Calculated properties

| Crystal | Space group | Method | Remark | N(E) within ~0.2 eV of EF [states/eV per atom] |
|---|---|---|---|---|
| monoclinic AlAg8 | C2/m, monoclinic | r²SCAN | doubtful | 0.228 |